formula & space group & system & functional & remark & result \\
\hline
cubic rhodium aluminide & Pm$\bar{3}$m & free-standing (110) slab, 0.63 nm thick,, 3 atomic layers, with 8 F atoms/nm² adsorbed in an ordered layer on the top face, 300 K, current along [1-10] & PBEsol on rescaled r2SCAN geometries & not checked against measurements & ballistic conductance per width (Fermi level shifted by -0.2 eV) 3.56 G₀/nm; ballistic conductance per width (Fermi level shifted by -0.1 eV) 3.06 G₀/nm; ballistic conductance per width (Fermi level shifted by +0.1 eV) 3.00 G₀/nm; ballistic conductance per width (Fermi level shifted by +0.2 eV) 2.80 G₀/nm \\
NiAl & Pm-3m & free-standing 0.41 nm thick (111) film, 5 atomic layers, both faces Al-terminated, 300 K, current along [1-21] & RPBE on rescaled r2SCAN geometries & not checked against measurements & ballistic conductance per width 4.82 G₀/nm; ballistic conductance per cross-sectional area 0.887 ×10¹⁵ S/m²; ratio to the bulk's ballistic conductance per area 0.875; ratio to the bulk's conductivity (at the same constant relaxation time) 0.926 \\
RuAl & Pm-3m & free-standing 3.01 nm thick (111) film, 35 atomic layers, both faces Al-terminated, 300 K, current along [1-21] & PBEsol + non-self-consistent spin-orbit coupling on rescaled r2SCAN geometries & not checked against measurements & ballistic conductance per width (Fermi level shifted by -0.2 eV) 38.1 G₀/nm; ballistic conductance per width (Fermi level shifted by -0.1 eV) 34.2 G₀/nm; ballistic conductance per width (Fermi level shifted by +0.1 eV) 31.3 G₀/nm; ballistic conductance per width (Fermi level shifted by +0.2 eV) 27.6 G₀/nm \\
hexagonal cobalt metal & P6$_3$/mmc & free-standing (11$\bar{2}$0) slab, 0.74 nm thick,, 6 atomic layers, 300 K, current along [0001] & RPBE on rescaled PBEsol geometries & not checked against measurements & ballistic conductance per width (Fermi level shifted by -0.2 eV) 9.15 G₀/nm; ballistic conductance per width (Fermi level shifted by -0.1 eV) 9.35 G₀/nm; ballistic conductance per width (Fermi level shifted by +0.1 eV) 10.0 G₀/nm; ballistic conductance per width (Fermi level shifted by +0.2 eV) 11.5 G₀/nm \\
hexagonal elemental ruthenium & P6$_3$/mmc & free-standing (10$\bar{1}$0) slab, 0.23 nm thick,, 2 atomic layers, both faces Ru-terminated and cut 0.78 Å above the next layer, 300 K, current along [0001] & r2SCAN meta-GGA & not checked against measurements; the relaxation wasn't fully converged; magnetic here, unlike the bulk, perhaps spuriously & ballistic conductance per width 5.31 G₀/nm; ballistic conductance per cross-sectional area 1.75 ×10¹⁵ S/m²; ratio to the bulk's ballistic conductance per area 1.04; ratio to the bulk's conductivity (at the same constant relaxation time) 0.649; share of the ballistic conductance in the majority spin channel 41 % \\
Al3Sc & Pm-3m & free-standing 1.18 nm thick (111) film, 5 atomic layers, with 3.5 O atoms/nm² adsorbed in an ordered layer on the top face, 300 K, current along [1-21] & PBEsol on rescaled r2SCAN geometries & not checked against measurements & ballistic conductance per width 4.88 G₀/nm; ballistic conductance per cross-sectional area 0.322 ×10¹⁵ S/m²; ratio to the bulk's ballistic conductance per area 0.568; ratio to the bulk's conductivity (at the same constant relaxation time) 0.268; ratio to the clean film's ballistic conductance (along the same crystal direction) 0.922 \\
cubic cobalt disilicide & Fm$\bar{3}$m & free-standing (110) slab, 0.75 nm thick,, 4 atomic layers, with 5 H atoms/nm² adsorbed in an ordered layer on the top face, 300 K, current along [1-10] & RPBE on rescaled r2SCAN geometries & not checked against measurements & ballistic conductance per width (Fermi level shifted by -0.2 eV) 5.97 G₀/nm; ballistic conductance per width (Fermi level shifted by -0.1 eV) 6.76 G₀/nm; ballistic conductance per width (Fermi level shifted by +0.1 eV) 5.81 G₀/nm; ballistic conductance per width (Fermi level shifted by +0.2 eV) 4.28 G₀/nm \\
hexagonal vanadium disilicide & P6$_2$22 & free-standing (0001) slab, 0.21 nm thick,, 1 atomic layer, 300 K, current along [10-10] & PBEsol on rescaled r2SCAN geometries & not checked against measurements & ballistic conductance per width 3.25 G₀/nm; ballistic conductance per cross-sectional area 1.20 ×10¹⁵ S/m²; ratio to the bulk's ballistic conductance per area 2.82; ratio to the bulk's conductivity (at the same constant relaxation time) 8.59; share of the ballistic conductance in the majority spin channel 49 % \\
cubic nickel disilicide & Fm$\bar{3}$m & free-standing (111) slab, 3.11 nm thick,, 30 atomic layers, both faces Si-terminated and cut 0.78 Å above the next Ni layer, 300 K, current along [10-1] & PBEsol on rescaled r2SCAN geometries & not checked against measurements & ballistic conductance per width (Fermi level shifted by -0.2 eV) 17.7 G₀/nm; ballistic conductance per width (Fermi level shifted by -0.1 eV) 18.9 G₀/nm; ballistic conductance per width (Fermi level shifted by +0.1 eV) 20.2 G₀/nm; ballistic conductance per width (Fermi level shifted by +0.2 eV) 22.5 G₀/nm \\
cubic cobalt monoaluminide & Pm$\bar{3}$m & free-standing (111) slab, 1.22 nm thick,, 15 atomic layers, both faces Al-terminated, 300 K, current along [1-21] & r2SCAN on rescaled PBEsol geometries & not checked against measurements & ballistic conductance per width (Fermi level shifted by -0.2 eV) 10.1 G₀/nm; ballistic conductance per width (Fermi level shifted by -0.1 eV) 11.0 G₀/nm; ballistic conductance per width (Fermi level shifted by +0.1 eV) 7.58 G₀/nm; ballistic conductance per width (Fermi level shifted by +0.2 eV) 7.06 G₀/nm \\
Ir & Fm-3m & free-standing 0.77 nm thick (100) film, 4 atomic layers, with 6.7 Cl atoms/nm² adsorbed in an ordered layer on the top face, 300 K, current along [001] & r2SCAN meta-GGA & not checked against measurements & ballistic conductance per width 14.8 G₀/nm; ballistic conductance per cross-sectional area 1.48 ×10¹⁵ S/m²; ratio to the bulk's ballistic conductance per area 0.734; ratio to the bulk's conductivity (at the same constant relaxation time) 0.424; ratio to the clean film's ballistic conductance (along the same crystal direction) 0.664 \\
Ta & Im-3m & free-standing 0.47 nm thick (110) film, 2 atomic layers, 300 K, current along [1-1-1] & r2SCAN meta-GGA & not checked against measurements & ballistic conductance per width (Fermi level shifted by -0.2 eV) 10.1 G₀/nm; ballistic conductance per width (Fermi level shifted by -0.1 eV) 10.4 G₀/nm; ballistic conductance per width (Fermi level shifted by +0.1 eV) 9.92 G₀/nm; ballistic conductance per width (Fermi level shifted by +0.2 eV) 9.52 G₀/nm \\
cubic columbium & Im$\bar{3}$m & free-standing (100) slab, 1.83 nm thick,, 11 atomic layers, 300 K, current along [001] & PBEsol on rescaled r2SCAN geometries & not checked against measurements & ballistic conductance per width 28.8 G₀/nm; ballistic conductance per cross-sectional area 1.24 ×10¹⁵ S/m²; ratio to the bulk's ballistic conductance per area 0.625; ratio to the bulk's conductivity (at the same constant relaxation time) 0.494 \\
WC & P-6m2 & free-standing 4.12 nm thick (0001) film, 29 atomic layers, both faces W-terminated, 300 K, current along [11-20] & RPBE on rescaled r2SCAN geometries & not checked against measurements & ballistic conductance per width (Fermi level shifted by -0.2 eV) 21.0 G₀/nm; ballistic conductance per width (Fermi level shifted by -0.1 eV) 18.6 G₀/nm; ballistic conductance per width (Fermi level shifted by +0.1 eV) 14.2 G₀/nm; ballistic conductance per width (Fermi level shifted by +0.2 eV) 12.3 G₀/nm \\
tetragonal copper dialuminide & I4/mcm & free-standing (101) slab, 1.12 nm thick,, 18 atomic layers, both faces Al-terminated and cut 0.34 Å above the next Cu layer, 300 K, current along [010] & RPBE on rescaled r2SCAN geometries & not checked against measurements; partly reconstructed from the ideal cut & ballistic conductance per width (Fermi level shifted by -0.2 eV) 9.22 G₀/nm; ballistic conductance per width (Fermi level shifted by -0.1 eV) 8.87 G₀/nm; ballistic conductance per width (Fermi level shifted by +0.1 eV) 9.39 G₀/nm; ballistic conductance per width (Fermi level shifted by +0.2 eV) 9.20 G₀/nm \\
MoP & P-6m2 & free-standing 0.8 nm thick (0001) film, 5 atomic layers, both faces P-terminated, 300 K, current along [11-20] & RPBE on rescaled r2SCAN geometries & not checked against measurements & ballistic conductance per width 8.21 G₀/nm; ballistic conductance per cross-sectional area 0.795 ×10¹⁵ S/m²; ratio to the bulk's ballistic conductance per area 1.32; ratio to the bulk's conductivity (at the same constant relaxation time) 0.586 \\
cubic platinum & Fm$\bar{3}$m & free-standing (100) slab, 0.39 nm thick,, 2 atomic layers, 300 K, current along [001] & PBEsol + non-self-consistent spin-orbit coupling & not checked against measurements & ballistic conductance per width 6.82 G₀/nm; ballistic conductance per cross-sectional area 1.35 ×10¹⁵ S/m²; ratio to the bulk's ballistic conductance per area 0.766; ratio to the bulk's conductivity (at the same constant relaxation time) 0.522 \\
tetragonal tungsten silicide & I4/mmm & free-standing (110) slab, 2.27 nm thick,, 10 atomic layers, 300 K, current along [1-1-1] & PBEsol on rescaled r2SCAN geometries & not checked against measurements & ballistic conductance per width 9.25 G₀/nm; ballistic conductance per cross-sectional area 0.316 ×10¹⁵ S/m²; ratio to the bulk's ballistic conductance per area 1.88; ratio to the bulk's conductivity (at the same constant relaxation time) 0.983 \\
cubic elemental rhodium & Fm$\bar{3}$m & free-standing (111) slab, 1.1 nm thick,, 5 atomic layers, with 8 F atoms/nm² adsorbed in an ordered layer on the top face, 300 K, current along [1-21] & r2SCAN meta-GGA & not checked against measurements & ballistic conductance per width 21.1 G₀/nm; ballistic conductance per cross-sectional area 1.49 ×10¹⁵ S/m²; ratio to the bulk's ballistic conductance per area 0.644; ratio to the bulk's conductivity (at the same constant relaxation time) 0.489 \\
PtAl & P213 & free-standing 2.93 nm thick (100) film, 24 atomic layers, both faces Al/Pt-terminated and cut 0.92 Å above the next Al/Pt layer, 300 K, current along the less conductive in-plane <100> axis & PBEsol + non-self-consistent spin-orbit coupling on rescaled r2SCAN geometries & not checked against measurements & ballistic conductance per width 6.04 G₀/nm; ballistic conductance per cross-sectional area 0.160 ×10¹⁵ S/m²; ratio to the bulk's ballistic conductance per area 0.811; ratio to the bulk's conductivity (at the same constant relaxation time) 0.825 \\
cubic copper & Fm$\bar{3}$m & free-standing (110) slab, 0.88 nm thick,, 7 atomic layers, 300 K, current along [1-10] & RPBE on rescaled r2SCAN geometries & not checked against measurements & ballistic conductance per width (Fermi level shifted by -0.2 eV) 13.5 G₀/nm; ballistic conductance per width (Fermi level shifted by -0.1 eV) 13.2 G₀/nm; ballistic conductance per width (Fermi level shifted by +0.1 eV) 13.7 G₀/nm; ballistic conductance per width (Fermi level shifted by +0.2 eV) 13.6 G₀/nm \\
cubic gold & Fm$\bar{3}$m & free-standing (111) slab, 1.43 nm thick,, 6 atomic layers, 300 K, current along [1-21] & RPBE on rescaled r2SCAN geometries & not checked against measurements & ballistic conductance per width 15.4 G₀/nm; ballistic conductance per cross-sectional area 0.821 ×10¹⁵ S/m²; ratio to the bulk's ballistic conductance per area 0.982; ratio to the bulk's conductivity (at the same constant relaxation time) 0.987 \\
PtSi & Pnma & free-standing 0.54 nm thick (010) film, 3 atomic layers, 300 K, current along [100] & PBEsol + non-self-consistent spin-orbit coupling on rescaled r2SCAN geometries & not checked against measurements & ballistic conductance per width 3.79 G₀/nm; ballistic conductance per cross-sectional area 0.545 ×10¹⁵ S/m²; ratio to the bulk's ballistic conductance per area 1.21; ratio to the bulk's conductivity (at the same constant relaxation time) 0.755 \\
Ag & Fm-3m & free-standing 1.23 nm thick (100) film, 6 atomic layers, 300 K, current along [011] & PBEsol on rescaled r2SCAN geometries & not checked against measurements & ballistic conductance per width (Fermi level shifted by -0.2 eV) 13.5 G₀/nm; ballistic conductance per width (Fermi level shifted by -0.1 eV) 13.6 G₀/nm; ballistic conductance per width (Fermi level shifted by +0.1 eV) 14.2 G₀/nm; ballistic conductance per width (Fermi level shifted by +0.2 eV) 14.5 G₀/nm \\
cubic molybdenum & Im$\bar{3}$m & free-standing (100) slab, 1.1 nm thick,, 7 atomic layers, 300 K, current along [011] & r2SCAN meta-GGA & not checked against measurements; magnetic here, unlike the bulk, perhaps spuriously; functionals differ widely on its moments & ballistic conductance per width 12.8 G₀/nm; ballistic conductance per cross-sectional area 0.901 ×10¹⁵ S/m²; ratio to the bulk's ballistic conductance per area 0.783; ratio to the bulk's conductivity (at the same constant relaxation time) 0.425; share of the ballistic conductance in the majority spin channel 57 % \\
MoSi2 & I4/mmm & free-standing 1.81 nm thick (110) film, 8 atomic layers, with 5.6 F atoms/nm² adsorbed in an ordered layer on the top face, 300 K, current along [1-1-1] & PBEsol on rescaled r2SCAN geometries & not checked against measurements & ballistic conductance per width 6.19 G₀/nm; ballistic conductance per cross-sectional area 0.266 ×10¹⁵ S/m²; ratio to the bulk's ballistic conductance per area 1.71; ratio to the bulk's conductivity (at the same constant relaxation time) 0.931; ratio to the clean film's ballistic conductance (along the same crystal direction) 0.848 \\
RuSi & Pm-3m & free-standing 0.76 nm thick (111) film, 9 atomic layers, both faces Si-terminated, 300 K, current along [10-1] & PBEsol on rescaled r2SCAN geometries & not checked against measurements & ballistic conductance per width 6.70 G₀/nm; ballistic conductance per cross-sectional area 0.686 ×10¹⁵ S/m²; ratio to the bulk's ballistic conductance per area 1.52; ratio to the bulk's conductivity (at the same constant relaxation time) 0.821 \\
NiSi & Pnma & free-standing 0.51 nm thick (100) film, 8 atomic layers, both faces Si-terminated and cut 0.87 Å above the next Ni layer, 300 K, current along [001] & r2SCAN meta-GGA & not checked against measurements & ballistic conductance per width (Fermi level shifted by -0.2 eV) 6.95 G₀/nm; ballistic conductance per width (Fermi level shifted by -0.1 eV) 6.78 G₀/nm; ballistic conductance per width (Fermi level shifted by +0.1 eV) 4.09 G₀/nm; ballistic conductance per width (Fermi level shifted by +0.2 eV) 4.53 G₀/nm \\
cubic Mo$_3$Al & Pm$\bar{3}$n & free-standing (100) slab, 0.93 nm thick,, 7 atomic layers, both faces Al/Mo-terminated, 300 K, current along the less conductive in-plane <100> axis & RPBE on rescaled r2SCAN geometries & not checked against measurements & ballistic conductance per width (Fermi level shifted by -0.2 eV) 7.48 G₀/nm; ballistic conductance per width (Fermi level shifted by -0.1 eV) 7.81 G₀/nm; ballistic conductance per width (Fermi level shifted by +0.1 eV) 6.69 G₀/nm; ballistic conductance per width (Fermi level shifted by +0.2 eV) 7.43 G₀/nm \\
hexagonal osmium & P6$_3$/mmc & free-standing (11$\bar{2}$0) slab, 1.1 nm thick,, 8 atomic layers, 300 K, current along [1-100] & r2SCAN meta-GGA & not checked against measurements; the relaxation wasn't fully converged; magnetic here, unlike the bulk, perhaps spuriously; functionals differ widely on its moments & ballistic conductance per width 9.92 G₀/nm; ballistic conductance per cross-sectional area 0.701 ×10¹⁵ S/m²; ratio to the bulk's ballistic conductance per area 0.624; ratio to the bulk's conductivity (at the same constant relaxation time) 0.230; share of the ballistic conductance in the majority spin channel 54 % \\
cubic IrAl & Pm$\bar{3}$m & free-standing (110) slab, 0.85 nm thick,, 4 atomic layers, 300 K, current along [1-10] & PBEsol + non-self-consistent spin-orbit coupling on rescaled r2SCAN geometries & not checked against measurements & ballistic conductance per width 4.79 G₀/nm; ballistic conductance per cross-sectional area 0.439 ×10¹⁵ S/m²; ratio to the bulk's ballistic conductance per area 1.43; ratio to the bulk's conductivity (at the same constant relaxation time) 1.13 \\